* adsorbed CHCHCHC on Rh(111) with preadsorbed O at 6.0 atoms/nm², 1.01 nm² cell: RPBE//rev-vdW-DF2 (remark: the same calculation in rev-vdW-DF2 missed its lab check on clean surfaces) E_f (vs. CH4(g), H2(g)) 6.08 eV, E_ads − E_ads(clean surface), positive if weaker 0.82 eV
* substitutional N on the O site in amorphous In-Ga-O (In:Ga = 1:2), at an O site originally bonded to Ga at 1.93 Å, Ga at 1.95 Å, Ga at 1.97 Å, In at 2.15 Å, Fermi level at the conduction band minimum, against ½N2 and ½O2: r2SCAN meta-GGA (remark: a learned potential made the glass; not checked against measurements, and a related check on crystals missed; one site in one model; may include the glass's own relaxation; includes a lasting rearrangement of the glass) E^f (q = +1) 5.29 eV
* SiSiSi adsorbed on Mo(110): r²SCAN+rVV10//rev-vdW-DF2 (remark: the same calculation in rev-vdW-DF2 missed its lab check) E_f (vs. SiH4(g), H2(g)) -3.47 eV
* one added water molecule (whole or as two hydroxyls) in amorphous InGaZnO4, at a site beside a void where it rests at charge 0 as two hydroxyls, with O bonded to Zn at 2.03 Å, Zn at 2.20 Å, In at 2.29 Å, and O bonded to In at 2.18 Å, In at 2.19 Å, Fermi level at the conduction band minimum, against water vapour: HISS (remark: a learned potential made the glass; not checked against measurements, and a related check on crystals missed; without dispersion; one site in one model) E^f (q = 0) -1.31 eV
* N on O's site in amorphous In-Zn oxide (In:Zn = 1:1), at an O site originally bonded to In at 2.08 Å, In at 2.12 Å, In at 2.15 Å, Fermi level at the conduction band minimum, against ½N2 and ½O2: HSE06 (relaxed in HSE06) (remark: a learned potential made the glass; not checked against measurements, and a related check on crystals missed; one site in one model; may include the glass's own relaxation) E^f (q = 0) 4.46 eV, E^f (q = -1) 4.10 eV
* Hf(CH3)Cp adsorbed on Hf/N-terminated HfN(100): rev-vdW-DF2 (remark: this method missed its lab check; the program warned about an electronic state) reaction energy of formation from solid hafnium, gaseous CH4 and gaseous H2 4.38 eV
* N on O's site in amorphous In-Ga oxide (In:Ga = 3:1), at an O site originally bonded to In at 2.15 Å, In at 2.16 Å, In at 2.17 Å, In at 2.21 Å, Fermi level at the conduction band minimum, against ½N2 and ½O2: HSE06 (relaxed in HSE06) (remark: a learned potential made the glass; not checked against measurements, and a related check on crystals missed; one site in one model) E^f (q = 0) 5.06 eV, E^f (q = -1) 3.81 eV
* SiH2CH3 on CsCl-structured RuSi(110), mixed Ru/Si termination: optB88-vdW//rev-vdW-DF2 (remark: the same calculation in rev-vdW-DF2 missed its lab check) formation energy E_f with respect to gaseous CH4, SiH4 and H2 -1.04 eV
* CH3CHCHC adsorbed on W(110): optB88-vdW//rev-vdW-DF2 (remark: the same calculation in rev-vdW-DF2 missed its lab check) E_f (vs. CH4(g), H2(g)) 2.35 eV
* AlHCl surface species on a RuAl(100) slab with aluminum termination: optB88-vdW//rev-vdW-DF2 (remark: the same calculation in rev-vdW-DF2 missed its lab check) formation energy referenced to solid aluminum and HCl gas -2.05 eV
* N on O's site in amorphous In-Ga-Zn oxide (In:Ga:Zn = 1:1:4), at an O site originally bonded to Zn at 1.87 Å, Zn at 1.92 Å, Zn at 1.93 Å, In at 2.24 Å, Fermi level at the conduction band minimum, against ½N2 and ½O2: r2SCAN meta-GGA (remark: a learned potential made the glass; not checked against measurements, and a related check on crystals missed; a single hole may be bound too weakly; one site in one model) E^f (q = 0) 4.69 eV
* SiH2SiH2* on the Ni-terminated δ-Ni2Si(100) surface (axes b < a < c): optB88-vdW//rev-vdW-DF2 (remark: the same calculation in rev-vdW-DF2 missed its lab check) E_f (vs. SiH4(g), H2(g)) -2.24 eV